Simulation summary

Q: What does r2SCAN+rVV10 give for CsUS₂ (R-3m)?
A: The cohesive energy is 5.00 eV/atom, the states at Fermi level is 0.19 per eV per atom, the unenhanced Sommerfeld coefficient is 1.76 mJ/(mol K²) and the density is 6.03 g/cm³.

Task: estimate the r²SCAN result for NiRhIr (I4mm).
Answer: field gradient Vzz (Ir) 3.72 ×10²¹ V/m² and field gradient's asymmetry (Ir) 0.00

Task: estimate the r2SCAN+rVV10 and r2SCAN result for BiInSe₃ (R3m).
Answer: hole polaron mass 0.73 m_e

Task: estimate the r²SCAN result for Ti₄MnRu₃ (P4/mmm).
Answer: Curie temperature 1000 K and magnon bandwidth 495 meV

Q: What does HSE06 with spin–orbit coupling give for positive charge carriers (holes) in NaZnSiO₃(OH) (P2₁2₁2₁)?
A: The highest power factor over relaxation time (900 K) is 29 ×10¹⁰ W/(m K² s).

Q: What does r²SCAN give for Ca₅Cu₂Ir₂O₁₂ (P1)?
A: The Curie temperature is 58 K, the mean field temperature is 115 K, the Curie Weiss temperature is -119 K and the magnon bandwidth is 42 meV.

Task: estimate the r2SCAN with HSE06 band edges result for a tantalum antisite on the lithium site in Li₇TaO₆ (R3) (Wyckoff site 3a, (x, y, z) = (0, 0, 0), atomic chemical potentials minimizing the defect formation energy).
Answer: formation energy with Fermi level in mid gap 0.95 eV

Q: What does r²SCAN give for the 197Au Mössbauer parameters of PdAu₂Sn₄ (C2/m)?
A: The quadrupole splitting (Au) is -1.31 mm/s, the field gradient Vzz (Au) is -11.8 ×10²¹ V/m² and the field gradient's asymmetry (Au) is 0.53.

Q: What does r2SCAN with spin–orbit coupling give for BaTiCuAs₂ (I-4m2)?
A: The orbital moments (spins along c, Ba) is -0.002 μB, the orbital moments (spins along a, Ba) is -0.003 μB and the orbital moments (spins along a, Ti) is -0.031 μB.

Task: estimate the r²SCAN result for V5P3 (P63/mcm).
Answer: lowest plasmon 21.62 eV and width of hyperbolic range 0.00 eV

Q: What does GW (G0W0 from r2SCAN) give for BaYCuTe₃ (Cmcm)?
A: The calculated band gap is 1.5 eV.

Task: estimate the r2SCAN with HSE06 band edges result for Cr on Zn's site in YZn3N3 (P63/mmc) (site 4f at 1/3 2/3 0.63).
Answer: transition level above valence band (+4/+3) 0.19 eV and transition level above valence band (+3/+2) 0.22 eV

Q: What does r2SCAN+rVV10 give for the 1L HfS₂/Ag (100) interface?
A: The change of vacuum level on adding the sheet is 0.794 eV.

Task: estimate the r²SCAN result for Ta₂Pd₉Au (P4/mmm).
Answer: field gradient Vzz (Au) 4.19 ×10²¹ V/m² and field gradient's asymmetry (Au) 0.00

Q: What does r²SCAN give for NaNpS2 (R-3m)?
A: The site moments (Np) is 3.65 μB and the site moments (S) is -0.03 μB.

Q: What does r2SCAN+rVV10 give for ZrSi₂ (010) grown on BaGeF₆ (10-10)?
A: The interface dipole is 1.29 eV.

Q: What does r²SCAN give for Ti₂CrCo (P4/mmm)?
A: The mean spins with what they induce (Cr) is 1.08 μB and the mean spins with what they induce (Co) is 1 μB.

Task: estimate the r²SCAN result for the 193Ir Mössbauer parameters of CoIrSb₂ (P-3m1).
Answer: quadrupole splitting (Ir) -2.05 mm/s, field gradient Vzz (Ir) -13.3 ×10²¹ V/m² and field gradient's asymmetry (Ir) 0.03

Q: What does r²SCAN give for Y2Au2Ga3 (C2/m)?
A: The field gradient Vzz (Au) is -17.0 ×10²¹ V/m², the field gradient's asymmetry (Au) is 0.96, the quadrupole coupling size (Au) is 225 MHz and the highest NQR line (Au) is 129 MHz.

Task: estimate the r²SCAN result for Ba₄Mg(CN₂)₄F₂ (P2₁/c) (temp. 300 K).
Answer: median free path (heat carriers) 21 nm and median lifetime (heat carriers) 6.9 ps

Task: estimate the r2SCAN with spin–orbit coupling result for TiFeCuGa (F-43m).
Answer: orbital moments (spins along c, Fe) 0.033 μB and orbital moments (spins along a, Fe) 0.036 μB

Task: estimate the r2SCAN with spin–orbit coupling result for positive charge carriers (holes) in CaBi₂Te₄ (R-3m) (remark: The undoped crystal's own electrons and holes change the coefficient by 10 μV/K or more up to 10¹⁸ per cm³ at 300 K, up to 10¹⁹ at 600 K and up to 10²⁰ at 900 K, and the second set's often at heavier doping and lower temperature too. Those values, of which some even have their sign reversed, hang on the gap, and on giving electrons and holes the same relaxation time. r2SCAN usually makes a gap too narrow. HSE06 gives these bands a gap of 0.16 eV).
Answer: Seebeck coefficient at 900 K (doping 1e+19 per cm³) 0 μV/K

Task: estimate the r²SCAN result for the 193Ir Mössbauer spectrum of Y2NiIrIn4 (Amm2).
Answer: quadrupole splitting (Ir) 1.13 mm/s, field gradient Vzz (Ir) 6.70 ×10²¹ V/m² and field gradient's asymmetry (Ir) 0.79

Task: estimate the r2SCAN+U result for ZnMnAsO₆ (P-31c).
Answer: bulk over shear modulus 3.12